Calculated properties

| Formula | Symmetry | Theory | Harmonic heat capacity per volume at 298 K by r2SCAN+U [MJ/(m³·K)] |
|---|---|---|---|
| CrLi3F6 | R3, No. 146 | derived from harmonic phonons (r²SCAN+U, with PBEsol+U's Born charges) | 3.43 |
| MnNiLi3O5 | P2/c, No. 13 | derived from harmonic phonons (r²SCAN+U, with PBEsol+U's Born charges) | 3.65 |
| CuCrF6 | R-3 | derived from harmonic phonons (r²SCAN+U, with PBE+U's Born charges) | 3.04 |
| rocksalt cobalt monoxide | - | derived from harmonic phonons (r²SCAN+U, with PBE+U's Born charges) | 3.57 |
| α-sodium ferrite | R-3m, No. 166 | derived from harmonic phonons (r²SCAN+U, with PBEsol+U's Born charges) | 3.14 |
| WLi4O5 | Cc, No. 9 | r²SCAN+U | 3.47 |
| rocksalt nickel(II) oxide | - | derived from harmonic phonons (r²SCAN+U, with PBEsol+U's Born charges) | 3.65 |